First-principles data

CdCa3O4 (space group No. 47)
functional: hybrid DFT (HSE06)
computed bandgap: 3.69 eV

Ga2AlP3 (space group Cmc21)
functional: HISS
computed bandgap: 2.63 eV